First-principles data

formula, functional, valence offset (film less substrate) [eV], conduction offset (film less substrate) [eV]
Pmc21 AlInN2(110) [wurtzite (10-10)] on P-3m1 SrZn2As2(10-11), r²SCAN+rVV10 with HSE06 band edges, -1.88, -0.45
P213 RuSi(100) on Fm-3m SrTe(100), r²SCAN+rVV10 with HSE06 band edges, 0.47, -1.03